First-principles data

## an O vacancy with added S near the interface of amorphous Al2O3 on amorphous InGaZnO4, 1.5 Å into the amorphous InGaZnO4 from interface 1
HSE06 results
remark: one site in one model; shallow levels aren't counted
stable defect charge at EF − EV = 0, with EV that of a-InGaZnO4: 2 e
q(EF = E_CBM), a-InGaZnO4: 0.00 e

## V_O–2H complex near the interface of a-SiO2 on a-InGaZnO4, in the amorphous SiO2, 1.6 Å away from interface 1
TASK results
remark: one site in one model; shallow levels aren't counted; the passivant doesn't stay bonded at the defect; includes a wider rearrangement of the stack; its depth differs with its charge
stable defect charge at EF − EV = 0, with EV that of a-InGaZnO4: 4 e
q(EF = E_CBM), a-InGaZnO4: 2 e